PdIn intermetallic (P2$_1$3), (001) face, 10.4 Å thin film / r2SCAN+D3(BJ)-ATM / surface formation energy 1.17 J/m2
zirconium tungsten cobalt silicide (ZrWCoSi$_2$) (I-4m2), (100) face, 5.6 Å thin film / BEEF-vdW / E$_{vac}$ − E$_F$ 4.70 eV
Ti$_2$IrAl$_3$ intermetallic (P6$_3$/mmc), substitutional silver impurity at the iridium site ($\mathrm{Ag_{Ir}}$), substitution level 1/6 / DFT-r2SCAN (remark: doubtful) / cell spin magnetic moment 14.92 μ_B
Li$_2$B$_2$S$_5$ (Cmcm), substitutional antimony impurity at the sulfur site ($\mathrm{Sb_{S}}$) (site 1 of 3), substitution level 1/30 / TM / cell spin magnetic moment 1 μ_B / largest local spin magnetic moment μ$_{spin}$ 0.294 μ_B
Sc2AlNbO7 (Cm), (010) surface, 13.3 Å film / r2SCAN+rVV10 / E$_{vac}$ − E$_{CBM}$ 2.37 eV
rhombohedral LaAlO3 (R-3c), C substituting for Al, 1 in 8 / DFT-r2SCAN (remark: doubtful: a label or description may not fit the structure that was computed) / average nearest-neighbor distance at the 6-coordinate dopant site 2.081 Å
magnesium cadmium telluride (MgCdTe$_2$) (I-42d) / DFT-r2SCAN / elastic stiffness coefficient c$_{33}$ 50.15 GPa / elastic stiffness coefficient c$_{44}$ 19.32 GPa / Poisson's ratio (Voigt–Reuss–Hill average) 0.341 / speed of sound (longitudinal, polycrystalline) 3.478 km s⁻¹ / isotropic aggregate V$_S$ 1.708 km s⁻¹ / elastic Debye temperature θ$_D$ 175.4 K
CaNb$_6$Sn$_6$ intermetallic (P6/mmm), substitutional indium impurity at the tin site ($\mathrm{In_{Sn}}$) (site 1 of 3), substitution level 1/12 / TM (remark: doubtful: it includes the strain energy of another functional's geometry) / substitutional energy 0.93 eV
Si$_6$C (R3m), substitutional sulfur impurity at the carbon site ($\mathrm{S_{C}}$) (site 1 of 2), substitution level 1/8 / r2SCAN+SOC / D(E) averaged from about 0.4 eV below to about 0.4 eV above E$_F$ 0.049 states/eV per atom
Mn$_5$Fe intermetallic, (010)-oriented film, thickness ~11 Å, V replacing the outermost Mn atoms / DFT (LDA) / calculated energy gap 0.00 eV
Ca$_5$Mg intermetallic (P4/mmm), (110) face, 8.4 Å thin film / rMS-RPBEl / E$_{vac}$ − E$_F$ 2.69 eV
barium platinum iridium germanide (BaPtIrGe$_2$) (I-4m2) / MS1 / D(E) averaged from about 0.4 eV below to about 0.4 eV above E$_F$ 0.414 states/eV per atom